Computed values

PET-OMat-S (machine-learned potential) gives trigonal InAl3Sb4 (indium aluminum antimonide) (space group P3m1) (+1% isotropic strain within the (11-20) plane) a ΔE vs. the undeformed cell of 1.754 meV per atom and an average of the two in-plane principal stresses (tension taken as positive) of 0.881 GPa.

PET-OMAD-S (machine-learned potential) predicts that CdZn2SeTe2 (space group I-4m2) has a K_0 of 49 GPa.

HSE06+D3 predicts that orthorhombic CuC4N3 (space group Ima2) has an a of 7.753 Å, a lattice parameter c of 5.647 Å, a ρ of 2.166 g/cm³, an average distance from each atom to its closest neighbor of 1.280 Å and a mean Cu–neighbor distance (3 nearest neighbors) of 1.912 Å.

DD-r²SCANH predicts that pyroxene-type GaBiO3 (+2.4% [001] uniaxial strain) has a theoretical minimum direct band gap of 3.842 eV.

PBEsol predicts that orthorhombic PbCs2BrCl2I (space group Imm2) has a conduction-band effective mass of 0.26 m_e.

HSE06 gives orthorhombic V2Rh3 intermetallic (space group Immm) a density of electronic states g(E) within roughly 0.2 eV on either side of the Fermi level of 0.680 states/eV per atom, a G_H of 99.36 GPa, a VRH-averaged elastic modulus E of 264.8 GPa, a Poisson's ratio (Voigt–Reuss–Hill average) of 0.333, a v_L (polycrystal) of 6.223 km s⁻¹ and a transverse sound velocity v_t of the polycrystalline aggregate of 3.117 km s⁻¹.

PBEsol predicts that orthorhombic Co4ZrTaSi4 (cobalt zirconium tantalum silicide) (space group Cmmm) (remark: without LO-TO splitting) has a top zone-centre optical mode of 552 cm⁻¹.

HSE06 gives orthorhombic BaSrCuAs2 (barium strontium copper arsenide) (space group Cmc21) (+3% [001]/[010] shear strain) (remark: doubtful: this method may have relaxed the cell to another structure than the given one) a density of electronic states g(E) within roughly 0.2 eV on either side of the Fermi level of 0.509 states/eV per atom, a ΔE vs. the undeformed cell of 1.338 meV per atom and a shear component of the stress tensor of 0.484 GPa.

r²SCAN+D3(BJ) gives AlZn3GaSe6 (space group R3m) (on the lattice of ScZn3GaSe6) a theoretical energy band gap of 0.00 eV.

PBEsol gives tetragonal WIr2Ni intermetallic (space group I4/mmm) a K_0 of 343 GPa.

r2SCAN gives HfNbZn2 (space group Fm-3m) (remark: without LO-TO splitting) a top zone-centre optical mode of 195 cm⁻¹.

r2SCAN predicts that AlGa3P2Bi2 (space group C2) has a reciprocal of the direction-averaged inverse hole effective mass of 0.085 m_e and a mixing energy relative to Al2PBi and Ga2PBi in the I-42d structure of 2.800 meV per atom.

DD-RSH-CAM gives trigonal YAlN2 (yttrium aluminum nitride) (space group P3m1) (-1.5% isotropic strain within the (10-10) plane) a theoretical minimum direct band gap of 3.826 eV.

rVV10 predicts that trigonal PtZrS3Te (space group P3m1) (remark: doubtful: the gap is so narrow that the bands may be crossed or inverted) has a theoretical minimum direct band gap of 0.492 eV.

r2SCAN gives Al2PSb (space group R3m) (at 3 GPa) a ΔV/V of -3.940 %.

LDA gives Ca2AlGaTa2O10 (space group C2) (remark: doubtful: it includes the strain energy of another functional's geometry) a formation enthalpy of -3.17 eV per atom.

r2SCAN predicts that monoclinic Ge2BiInSe5 (space group Cm) (remark: without LO-TO splitting) has a top zone-centre optical mode of 202 cm⁻¹.

SCAN+rVV10 predicts that tetragonal KNaCdTe2 (potassium sodium cadmium telluride) (space group I-4m2) has a formation enthalpy of -0.87 eV per atom.

PBEsol predicts that hexagonal Pd3Zn intermetallic (space group P-6m2) (lattice fixed to that of Cu3Zn) has a density of electronic states g(E) within roughly 0.2 eV on either side of the Fermi level of 0.720 states/eV per atom, a Fermi-surface average of v_F of 4.822 10⁵ m/s, a direction-averaged Drude plasma frequency of 7.434 eV, an ab-plane unscreened plasma frequency of 7.896 eV, a ħω_p,c of 6.411 eV and a ⟨ρλ⟩ (orientational average) of 6.507 10⁻¹⁶ Ω m².

PET-OMat-S (machine-learned potential) gives monoclinic Ge5C3 (space group Cm) (+2% isotropic strain within the (001) plane) a lowest q = 0 optical phonon frequency ν_opt (minus sign if imaginary) of 80.63 cm⁻¹.

r²SCAN+rVV10 gives hexagonal ReTe2 (rhenium telluride) (space group P63/mmc) (remark: without LO-TO splitting) a top zone-centre optical mode of 226 cm⁻¹.

MACE-MPA-0 (machine-learned potential) gives rhombohedral BaPdSn2 intermetallic (space group R-3m) a lowest q = 0 optical phonon frequency ν_opt (minus sign if imaginary) of 61.53 cm⁻¹.

r²SCAN+D3(BJ) gives triclinic AlClIBr (space group P1) an atomic volume of 29.0 Å^3/atom.

PBEsol predicts that rhombohedral HgSn4S5 (mercury tin sulfide) (space group R-3m) (remark: doubtful: differences from other cells or methods may come from unequal k-meshes, smearings or other settings) has a lowest q = 0 optical phonon frequency ν_opt (minus sign if imaginary) of 38.14 cm⁻¹.

HSE12s gives orthorhombic Ba2Ag2Al intermetallic (space group Immm) (remark: without LO-TO splitting) a top zone-centre optical mode of 204 cm⁻¹.

rSCAN predicts that monoclinic HfNbTi2C4 (hafnium niobium titanium carbide) (space group P2/m) has a density of electronic states g(E) within roughly 0.2 eV on either side of the Fermi level of 0.225 states/eV per atom.

r2SCAN predicts that monoclinic Al3BNP3 (space group Cm) has a theoretical energy band gap of 0.56 eV.

PBEsol gives tetragonal NbNiGe (niobium nickel germanide) (space group I4/mmm) a formation enthalpy of -0.52 eV per atom.

rVV10 predicts that rhombohedral NiTe (nickel telluride) (space group R-3m) has a lowest q = 0 optical phonon frequency ν_opt (minus sign if imaginary) of 67.95 cm⁻¹.

r2SCAN gives cubic BaAsO3 (space group Fm-3m) a formation enthalpy of -2.01 eV per atom.

PBEsol gives hexagonal ZnSi3 (zinc silicide) (space group P-6m2) a basal-plane ρλ of 4.365 10⁻¹⁶ Ω m² and a c-axis resistivity–mean free path product of 5.324 10⁻¹⁶ Ω m².

PBEsol gives infinite-layer CuCaO2 (-1% [100] uniaxial strain) an atomic volume of 11.4 Å^3/atom.